Simulation summary

Compound	Space group	Theory	Remark	Formation energy [eV/atom]
Ti₄CuGa₅	P4/m	DFT-LDA	doubtful: it includes the strain energy of another functional's geometry	-0.47
MgHg₂Se₃	Imm2	SevenNet-l3i5 (machine-learned potential)	-	-0.53